DFT results

formula; functional; r(Al···Cl) of the scissile bond in the transition structure [angstrom]; ν_imag of the transition state (magnitude, slab frozen) [1/cm]; q_Bader(ads) at the TS [e]; ΔZPE‡ (forward) [eV]
reaction Al(CH3)2Cl2* → Al(CH3)2Cl* + Cl* on Al-terminated D023-ZrAl3(110); rev-vdW-DF2; 2.52; 68; -1.01; -0.01